{"formula": "wurtzite AlN", "sg": "P6₃mc, #186", "case": "substitutional C on the N site next to substitutional Li on the Al site, charge 0, spin 1/2, about Cs symmetry, nucleus: N with 4 Al at 1.88 to 1.92 Å, 3.3 Å from the atom with the most spin, mean of 2 alike", "xc": "r2SCAN on HSE06 geometries", "remark": "this charge is never the stable one; the sign means little, as η is near 1", "¹⁴N quadrupole coupling constant e²qQ/h [MHz]": -0.52}